{"formula": "VN", "sg": "P-6m2", "case": "Pd solute, chemical potentials bounded by the elemental phases or spontaneous vacancy formation, competing compounds not considered", "xc": "RPBE on r2SCAN geometries", "remark": "the same calculation in r2SCAN missed its lab check; this route is in doubt", "equilibrium activation energy for diffusion by the V vacancy mechanism, relative to its most stable site (V-rich limit) [eV]": 6.17, "equilibrium activation energy for diffusion by the N vacancy mechanism, relative to its most stable site (V-rich limit) [eV]": 4.85, "equilibrium activation energy for diffusion by the V vacancy mechanism, relative to its most stable site (N-rich limit) [eV]": 4.23, "equilibrium activation energy for diffusion by the N vacancy mechanism, relative to its most stable site (N-rich limit) [eV]": 10.69}